slab of Pca2_1 Hf0.5Zr0.5O2(111) in contact on both sides with the (111) surface of short-circuited copper electrodes, 6 cation layers thick, ordered alloy, fcc Cu strained to match the film, abrupt interfaces, single domain, polarization relative to cubic fluorite
functional: r²SCAN+rVV10
remark: not checked against measurements
lower principal strain of the electrode to fit the film (positive if tensile): -5.7 %
higher principal strain of the electrode to fit the film (positive if tensile): -3.2 %

a shorted capacitor of tetragonal (P4mm) BaTiO3 (001) between VO2-ended SrVO3(001) electrodes, 17 cation planes thick, ending in BaO, cubic perovskite SrVO3 strained to fit the film, abrupt single-domain model
functional: r²SCAN+rVV10
remark: not checked against measurements
lower principal strain of the electrode to fit the film (positive if tensile): 3.8 %
higher principal strain of the electrode to fit the film (positive if tensile): 3.8 %

a shorted capacitor of polar (Pca21) HfO2 (111) between N-ended MoN(0001) electrodes, 6 cation planes thick, NiAs-type MoN strained to fit the film, abrupt single-domain model, polarization counted from cubic fluorite
functional: r²SCAN+rVV10
remark: not checked against measurements
lower principal strain of the electrode to fit the film (positive if tensile): -5.9 %
higher principal strain of the electrode to fit the film (positive if tensile): -3.4 %

Mo/o-Hf0.5Zr0.5O2/Mo stack in short circuit ((001)-oriented Pca2_1 film, (110)-oriented metal), thickness 8 cation layers, ordered alloy, in-plane biaxial strain -1%, bcc-Mo strained to the film's lattice, single domain, abrupt interfaces, cubic fluorite as the polarization reference
functional: r²SCAN+rVV10
remark: not checked against measurements
lower principal strain of the electrode to fit the film (positive if tensile): -0.3 %
higher principal strain of the electrode to fit the film (positive if tensile): 1.5 %

Ir/o-Hf0.5Zr0.5O2/Ir stack in short circuit ((001)-oriented Pca2_1 film, (110)-oriented metal), 8 cation layers thick, ordered alloy, fcc Ir strained to match the film, abrupt interfaces, single domain, polarization relative to cubic fluorite
functional: r²SCAN+rVV10
remark: not checked against measurements
lower principal strain of the electrode to fit the film (positive if tensile): -3.6 %
higher principal strain of the electrode to fit the film (positive if tensile): -1.8 %

Pd/o-ZrO2/Pd stack in short circuit ((001)-oriented Pca2_1 film, (111)-oriented metal), 8 cation layers thick, fcc Pd strained to match the film, abrupt interfaces, single domain, polarization referenced to cubic fluorite
functional: r²SCAN+rVV10
remark: not checked against measurements
lower principal strain of the electrode to fit the film (positive if tensile): -4.4 %
higher principal strain of the electrode to fit the film (positive if tensile): 5.9 %

short-circuited SrRuO3/PbTiO3/SrRuO3 (001) capacitor with a tetragonal P4mm film and SrO-terminated electrodes, single-domain TiO2-terminated slab, 25 cation layers thick, cubic perovskite SrRuO3 constrained to the slab's in-plane lattice, abrupt contacts
functional: r²SCAN+rVV10
remark: not checked against measurements
lower principal strain of the electrode to fit the film (positive if tensile): -1.0 %
higher principal strain of the electrode to fit the film (positive if tensile): -1.0 %

short-circuited VN(110)/wurtzite AlN(0001)/VN(110) capacitor, 8 cation layers, mismatch taken up by straining the rock-salt VN, abrupt interfaces, no domain walls
functional: r²SCAN+rVV10
remark: not checked against measurements
lower principal strain of the electrode to fit the film (positive if tensile): -7.3 %
higher principal strain of the electrode to fit the film (positive if tensile): -5.4 %

zero-bias (short-circuit) capacitor with Mo(110) contacts on both faces of a P42/nmc ZrO2(100) layer, 8 cation planes thick, clamped to the polar phase's lattice, pseudocubic indices, fourfold axis in the plane along the polar phase's long axis, bcc Mo strained to fit the film, abrupt single-domain model
functional: r²SCAN+rVV10
remark: not checked against measurements
lower principal strain of the electrode to fit the film (positive if tensile): 1.2 %
higher principal strain of the electrode to fit the film (positive if tensile): 3.0 %

wurtzite ZnO(0001) film sandwiched between two Ir(111) electrodes under short-circuit boundary conditions, ferroelectric: 8 cation layers, single domain, electrodes: FCC Ir strained to the ferroelectric, interfaces: abrupt
functional: r²SCAN+rVV10
remark: not checked against measurements
lower principal strain of the electrode to fit the film (positive if tensile): 2.8 %
higher principal strain of the electrode to fit the film (positive if tensile): 2.8 %

a shorted capacitor of wurtzite AlN (0001) between Mo(111) electrodes, 8 cation planes thick, bcc Mo strained to fit the film, abrupt single-domain model
functional: r²SCAN+rVV10
remark: not checked against measurements
lower principal strain of the electrode to fit the film (positive if tensile): 4.7 %
higher principal strain of the electrode to fit the film (positive if tensile): 4.7 %

a shorted capacitor of tetragonal (P4mm) BaTiO3 (001) between Pt(001) electrodes, 16 cation planes thick, ending in TiO2 below and BaO above, fcc Pt strained to fit the film, abrupt single-domain model
functional: r²SCAN+rVV10
remark: not checked against measurements
lower principal strain of the electrode to fit the film (positive if tensile): 0.8 %
higher principal strain of the electrode to fit the film (positive if tensile): 0.8 %

slab of Pca2_1 ZrO2(111) in contact on both sides with the Si face of short-circuited CoSi2(111) electrodes, 6 cation layers, fluorite (C1) CoSi2 pseudomorphic to the film, single ferroelectric domain, abrupt junctions, P relative to centrosymmetric cubic fluorite
functional: r²SCAN+rVV10
remark: not checked against measurements
lower principal strain of the electrode to fit the film (positive if tensile): -4.5 %
higher principal strain of the electrode to fit the film (positive if tensile): -1.9 %

(100)-oriented tetragonal HfO2 film (P42/nmc) sandwiched between short-circuited titanium-terminated TiN(111) electrodes, 8 cation planes thick, clamped to the polar phase's lattice, pseudocubic indices, fourfold axis in the plane along the polar phase's long axis, rock-salt TiN strained to fit the film, abrupt single-domain model
functional: r²SCAN+rVV10
remark: not checked against measurements
lower principal strain of the electrode to fit the film (positive if tensile): 0.7 %
higher principal strain of the electrode to fit the film (positive if tensile): 1.0 %

a shorted capacitor of tetragonal (P4mm) BaTiO3 (001) between MoO2-ended SrMoO3(001) electrodes, 17 cation planes thick, ending in BaO, cubic perovskite SrMoO3 strained to fit the film, abrupt single-domain model
functional: r²SCAN+rVV10
remark: not checked against measurements
lower principal strain of the electrode to fit the film (positive if tensile): -0.4 %
higher principal strain of the electrode to fit the film (positive if tensile): -0.4 %

slab of Pca2_1 Hf0.5Zr0.5O2(001) in contact on both sides with the Si face of short-circuited CoSi2(001) electrodes, ordered-alloy film of 6 cation layers, fluorite-structure CoSi2 strained to the film lattice, monodomain with sharp interfaces, polarization relative to the cubic fluorite phase
functional: r²SCAN+rVV10
remark: not checked against measurements
lower principal strain of the electrode to fit the film (positive if tensile): -5.1 %
higher principal strain of the electrode to fit the film (positive if tensile): -1.2 %

(001)-oriented o-ZrO2 (Pca2_1) between two shorted LaNiO3(001) electrodes terminated by NiO2 planes, 8 cation planes thick, cubic perovskite LaNiO3 strained to fit the film, abrupt single-domain model, polarization counted from cubic fluorite
functional: r²SCAN+rVV10
remark: not checked against measurements
lower principal strain of the electrode to fit the film (positive if tensile): -5.7 %
higher principal strain of the electrode to fit the film (positive if tensile): -1.8 %

wurtzite AlN(0001) film sandwiched between two Pt(111) electrodes under short-circuit boundary conditions, ferroelectric: 10 cation layers, single domain, electrodes: FCC Pt strained to the ferroelectric, interfaces: abrupt
functional: r²SCAN+rVV10
remark: not checked against measurements
lower principal strain of the electrode to fit the film (positive if tensile): -3.5 %
higher principal strain of the electrode to fit the film (positive if tensile): -3.5 %

a shorted capacitor of polar (Pca21) Hf0.5Zr0.5O2 (001) between Si-ended MoSi2(001) electrodes, 8 cation planes thick, ordered alloy, tetragonal MoSi2 strained to fit the film, abrupt single-domain model, polarization counted from cubic fluorite
functional: r²SCAN+rVV10
remark: not checked against measurements
lower principal strain of the electrode to fit the film (positive if tensile): -0.4 %
higher principal strain of the electrode to fit the film (positive if tensile): 3.7 %

MFM capacitor at V = 0 (film: Pca21 Hf0.5Zr0.5O2 (001), both electrodes: TiN (111) with Ti termination), single-domain ordered-alloy slab with 10 cation planes, rock-salt-structured TiN strained to match it, abrupt contacts, P = 0 for cubic fluorite
functional: r²SCAN+rVV10
remark: not checked against measurements
lower principal strain of the electrode to fit the film (positive if tensile): 1.2 %
higher principal strain of the electrode to fit the film (positive if tensile): 1.4 %

hexagonal wurtzite Al0.67Sc0.33N(0001) slab between the Hf-terminated (111) surfaces of two HfN electrodes shorted together, 8-cation-layer film, minority cations ordered in zigzag chains, NaCl-type HfN electrodes strained to the film's lattice, monodomain, sharp interfaces
functional: r²SCAN+rVV10
remark: not checked against measurements
lower principal strain of the electrode to fit the film (positive if tensile): 2.0 %
higher principal strain of the electrode to fit the film (positive if tensile): 2.5 %

(001)-oriented o-HfO2 (Pca2_1) between two shorted LaNiO3(001) electrodes terminated by NiO2 planes, 8 cation planes thick, cubic perovskite LaNiO3 strained to fit the film, abrupt single-domain model, polarization counted from cubic fluorite
functional: r²SCAN+rVV10
remark: not checked against measurements
lower principal strain of the electrode to fit the film (positive if tensile): -6.6 %
higher principal strain of the electrode to fit the film (positive if tensile): -2.7 %

tetragonal (P4mm) PbZr0.5Ti0.5O3(001) sandwiched between short-circuited Ag(001) electrodes, 17 cation planes thick, ending in (Zr,Ti)O2, ordered alloy, fcc Ag strained to fit the film, abrupt single-domain model
functional: r²SCAN+rVV10
remark: not checked against measurements
lower principal strain of the electrode to fit the film (positive if tensile): -2.4 %
higher principal strain of the electrode to fit the film (positive if tensile): -2.4 %

hexagonal wurtzite GaN(0001) slab between the N-terminated (111) surfaces of two TiN electrodes shorted together, 8 cation layers, mismatch taken up by straining the rock-salt TiN, abrupt interfaces, no domain walls
functional: r²SCAN+rVV10
remark: not checked against measurements
lower principal strain of the electrode to fit the film (positive if tensile): 6.6 %
higher principal strain of the electrode to fit the film (positive if tensile): 6.6 %

slab of Pca2_1 ZrO2(111) in contact on both sides with the (111) surface of short-circuited platinum electrodes, 6 cation layers thick, fcc Pt strained to match the film, abrupt interfaces, single domain, polarization referenced to cubic fluorite
functional: r²SCAN+rVV10
remark: not checked against measurements
lower principal strain of the electrode to fit the film (positive if tensile): -2.6 %
higher principal strain of the electrode to fit the film (positive if tensile): 0.0 %

MoN(0001)/w-AlN(0001)/MoN(0001) junction in short circuit with Mo termination of both electrodes, idealized single-domain stack with sharp interfaces, film of 8 cation planes, its in-plane lattice imposed on MoN (NiAs prototype)
functional: r²SCAN+rVV10
remark: not checked against measurements
lower principal strain of the electrode to fit the film (positive if tensile): -4.1 %
higher principal strain of the electrode to fit the film (positive if tensile): -4.1 %

slab of Pca2_1 HfO2(001) in contact on both sides with the Ni face of short-circuited NiSi2(001) electrodes, 8 cation layers, fluorite (C1) NiSi2 pseudomorphic to the film, single ferroelectric domain, abrupt junctions, P relative to centrosymmetric cubic fluorite
functional: r²SCAN+rVV10
remark: not checked against measurements
lower principal strain of the electrode to fit the film (positive if tensile): -6.7 %
higher principal strain of the electrode to fit the film (positive if tensile): -2.8 %

wurtzite AlN(0001) film sandwiched between two W(110) electrodes under short-circuit boundary conditions, monodomain ferroelectric 12 cation layers thick, bcc W strained to be commensurate with it, sharp interfaces
functional: r²SCAN+rVV10
remark: not checked against measurements
lower principal strain of the electrode to fit the film (positive if tensile): -1.7 %
higher principal strain of the electrode to fit the film (positive if tensile): 0.4 %

WZ Al0.67Sc0.33N(0001) between (0001)-oriented hafnium plates with no voltage across them, single-domain film 8 cation planes thick, less abundant cation ordered in zigzag chains, hexagonal close-packed hafnium strained to match the film
functional: r²SCAN+rVV10
remark: not checked against measurements
lower principal strain of the electrode to fit the film (positive if tensile): 2.2 %
higher principal strain of the electrode to fit the film (positive if tensile): 2.7 %

tetragonal (P4mm) KNbO3(001) sandwiched between short-circuited Al(001) electrodes, 17 cation planes thick, ending in NbO2, fcc Al strained to fit the film, abrupt single-domain model
functional: r²SCAN+rVV10
remark: not checked against measurements
lower principal strain of the electrode to fit the film (positive if tensile): -0.4 %
higher principal strain of the electrode to fit the film (positive if tensile): -0.4 %

MFM capacitor at V = 0 (film: Pca21 HfO2 (001), both electrodes: TaC (111) with Ta termination), 8-cation-layer film, NaCl-type TaC coherently strained to it, single domain, atomically abrupt interfaces, cubic fluorite as the polarization reference
functional: r²SCAN+rVV10
remark: not checked against measurements
lower principal strain of the electrode to fit the film (positive if tensile): -4.5 %
higher principal strain of the electrode to fit the film (positive if tensile): -4.3 %

a shorted capacitor of polar (Pca21) ZrO2 (001) between SrO-ended SrVO3(001) electrodes, 8 cation planes thick, cubic perovskite SrVO3 strained to fit the film, abrupt single-domain model, polarization counted from cubic fluorite
functional: r²SCAN+rVV10
remark: not checked against measurements
lower principal strain of the electrode to fit the film (positive if tensile): -6.3 %
higher principal strain of the electrode to fit the film (positive if tensile): -2.5 %